HSE gives WSrN3 in P1, #1 a least vertical distance from the electrons' band to the next, near its edge, in HSE06, up to 5 eV of 1.32 eV.

HSE predicts that Cu2SiTe3 in Cc, #9 has a least vertical distance from the electrons' band to the next, near its edge, in HSE06, up to 5 eV of 0.14 eV.

HSE predicts that Mg2SnS4 in Pnma has a least vertical distance from the electrons' band to the next, near its edge, in HSE06, up to 5 eV of 0.03 eV.

HSE gives chalcopyrite InAgSe2 in I-42d, #122 a least vertical distance from the electrons' band to the next, near its edge, in HSE06, up to 5 eV of 2.36 eV.

HSE predicts that Ga2MgSiN4 in Pmn2_1, #31 has a least vertical distance from the electrons' band to the next, near its edge, in HSE06, up to 5 eV of 2.03 eV.

HSE gives Li2SbF5 in Cm, #8 a least vertical distance from the electrons' band to the next, near its edge, in HSE06, up to 5 eV of 0.46 eV.

HSE gives Zn3Sr2O5 in Amm2, #38 (carriers: both) a least vertical distance from the electrons' band to the next, near its edge, in HSE06, up to 5 eV of 2.72 eV, a hole mass in HSE06, in the lightest direction of 2.81 mₑ, a hole mass in HSE06, in the heaviest direction of 6.65 mₑ, an assured density-of-states mass of the holes in HSE06 of 3.82 mₑ, a complexity factor of the holes in HSE06 of 3.1 and an assured complexity factor of the holes in HSE06 of 1.4.

HSE gives SnZnCu2S4 in I-42m, #121 a least vertical distance from the electrons' band to the next, near its edge, in HSE06, up to 5 eV of 1.65 eV.

HSE gives MoOF3 in Cmcm, #63 (remark: without spin-orbit coupling) a least vertical distance from the electrons' band to the next, near its edge, in HSE06, up to 5 eV of 0.31 eV.

HSE gives CuZnGaSe3 in Cm a least vertical distance from the electrons' band to the next, near its edge, in HSE06, up to 5 eV of 1.86 eV.

HSE predicts that AgZnInTe3 in I-42d (carriers: electrons) has a least vertical distance from the electrons' band to the next, near its edge, in HSE06, up to 5 eV of 0.91 eV.

HSE predicts that Zn2GeS4 in I-42m, #121 has a least vertical distance from the electrons' band to the next, near its edge, in HSE06, up to 5 eV of 0.72 eV and a mean mass of the heavier carrier in HSE06 of 1.12 mₑ.

HSE gives NbO5As in P4/n, #85 (carriers: electrons) a least vertical distance from the electrons' band to the next, near its edge, in HSE06, up to 5 eV of 0.50 eV.

HSE predicts that In4CdI6 in P4/mnc, #128 has a least vertical distance from the electrons' band to the next, near its edge, in HSE06, up to 5 eV of 0.38 eV.

HSE gives chalcopyrite MgSnAs2 in I-42d (carriers: electrons) a least vertical distance from the electrons' band to the next, near its edge, in HSE06, up to 5 eV of 0.76 eV.

HSE predicts that Ga2SiS in I-42d, #122 has a least vertical distance from the electrons' band to the next, near its edge, in HSE06, up to 5 eV of 0.00 eV.

HSE gives InAsSe in Pnma a least vertical distance from the electrons' band to the next, near its edge, in HSE06, up to 5 eV of 0.00 eV.

HSE predicts that Cs2PSe5 in P-1, #2 has a least vertical distance from the electrons' band to the next, near its edge, in HSE06, up to 5 eV of 0.42 eV and a mean mass of the heavier carrier in HSE06 of 2.48 mₑ.

HSE predicts that Ga2SiTe in I-42d, #122 has a least vertical distance from the electrons' band to the next, near its edge, in HSE06, up to 5 eV of 0.00 eV.

HSE gives ZnTmAsO in P4/nmm, #129 (remark: without spin-orbit coupling) a least vertical distance from the electrons' band to the next, near its edge, in HSE06, up to 5 eV of 0.06 eV.

HSE predicts that SnHgAg2S4 in Pmn2_1, #31 has a least vertical distance from the electrons' band to the next, near its edge, in HSE06, up to 5 eV of 1.23 eV.

HSE predicts that GaZn2O2N in P6_3mc, #186 has a least vertical distance from the electrons' band to the next, near its edge, in HSE06, up to 5 eV of 1.19 eV.

HSE predicts that Ga2GeSe in I-42d has a least vertical distance from the electrons' band to the next, near its edge, in HSE06, up to 5 eV of 0.72 eV.

HSE predicts that InGeSe in R-3m, #166 has a least vertical distance from the electrons' band to the next, near its edge, in HSE06, up to 5 eV of 0.81 eV.

HSE gives chalcopyrite MgSiAs2 a least vertical distance from the electrons' band to the next, near its edge, in HSE06, up to 5 eV of 0.73 eV.

HSE gives InYSe2 in R-3m, #166 a least vertical distance from the electrons' band to the next, near its edge, in HSE06, up to 5 eV of 0.01 eV.

HSE gives InAgSiS4 in I-4, #82 a least vertical distance from the electrons' band to the next, near its edge, in HSE06, up to 5 eV of 1.47 eV.

HSE predicts that SnN2 in Pa-3, #205 has a least vertical distance from the electrons' band to the next, near its edge, in HSE06, up to 5 eV of 1.67 eV and a mean mass of the heavier carrier in HSE06 of 0.686 mₑ.

HSE predicts that CdAg2SiTe4 in I-4, #82 (carriers: electrons) has a least vertical distance from the electrons' band to the next, near its edge, in HSE06, up to 5 eV of 1.02 eV.

HSE gives ZnBaO2 in P3_121, #152 a least vertical distance from the electrons' band to the next, near its edge, in HSE06, up to 5 eV of 1.47 eV.

HSE gives Ga4ZnAs4S in R3m, #160 a least vertical distance from the electrons' band to the next, near its edge, in HSE06, up to 5 eV of 0.18 eV.

HSE gives SiSe in C2/m a least vertical distance from the electrons' band to the next, near its edge, in HSE06, up to 5 eV of 1.27 eV.